According to HISS, the (010) surface of AgZnGaS3 (space group Cm) (3.8 Å film) has an electron affinity χ of 3.1 eV. At the r2SCAN meta-GGA level, ordered W$_{0.5}$Mo$_{0.5}$Ge$_2$ (space group Cmmm) shows an electronic density of states near the Fermi level (within about 0.4 eV) of 0.207 states/eV per atom. According to HSE06+D3(BJ), Sb2SSeI2 (space group Pm) (remark: doubtful: it includes the strain energy of another functional's geometry) has a formation energy of -0.5 eV atom⁻¹. At the HSE06 hybrid DFT level, ZrTi2Nb3Ni9 (space group P1) shows a calculated bandgap energy of 0.0 eV. At the DFT (PBEsol) level, chromium on the vanadium site in ZrVN$_2$ (space group I4$_1$/amd) (site fraction 1/8) (remark: not the ground state) shows an electronic density of states near the Fermi level (within about 0.4 eV) of 0.646 states/eV per atom, a DOS spin polarization near E$_F$ of 34.04 %, a total spin moment per cell of 9.892 Bohr magnetons and a max. atomic spin moment m$_s$ of 2.233 Bohr magnetons. According to HSE06 hybrid DFT, the (010) facet of URuB$_4$ (space group Cmmm) (slab thickness = 14.0 Å) (remark: doubtful: it includes the strain energy of another functional's geometry) has a γ$_{surf}$ of 3.0 J/m2. At the DFT (PBEsol) level, the (11-20) facet of Cd$_2$ZnSSe$_2$ (space group P3m1) (slab thickness = 6.2 Å) shows an ionization potential of 5.8 eV. At the r2SCAN+D3(BJ) level, scandium on the molybdenum site in WMoS$_2$Te$_2$ (space group P2$_1$/m) (site fraction 1/4) shows an a of 5.961 Å, a cell parameter along the b axis of 3.390 Å, a lattice constant c of 14.19 Å, a ⟨d$_{NN}$⟩ (dopant site, 3-fold coordination) of 2.464 Å and a relative change in mean atomic volume of 0.827 %.